HSE06 predicts that Y3CuZn2 in P-3m1 has a formation energy of -0.34 eV per atom.

PBEsol gives GaAl₂P₃ in P3m1 (+3% strain applied along the [0001] axis) a volume of 20.7 Å³ per atom.